compound & space group & system & functional & remark & result \\
\hline
In$_6$N$_2$PAs$_3$ & P1, no. 1 & As-site C (site 2 of 3), site fraction 1/6 & PET-OMat-S (machine-learned potential) & - & energy of substitution 3.13 eV \\
Ir$_3$Rh & P6$_3$/mmc, no. 194 & (0001) slab, thickness t = 6.6 Å & LDA & doubtful: it includes the strain energy of another functional's geometry & γ$_{surf}$ 3.27 J/m2 \\
Co$_4$NiCu & P3m1, no. 156 & (11-20) slab, thickness t = 6.1 Å & PBEsol & - & magnetization M 1.27 μB per atom \\
Cs$_2$HgF$_4$ & I4/mmm, no. 139 & (001) slab, thickness t = 7.1 Å & HSE06 & - & nearest-neighbor distance averaged over all atoms 2.519 Å; extent of the slab's atomic coordinates along the surface normal 4.439 Å; minimum atomic pair distance r$_{min}$ 2.220 Å \\